Calculated properties

Formula, Method, Remark, Electron injection barrier [eV], Hole injection barrier [eV]
cubic LaP(100) covered by orthorhombic PtGe₂(110), r²SCAN+rVV10 with HSE06 band edges, this method failed a lab check: a barrier's change between two metals on one substrate, -0.353, 0.427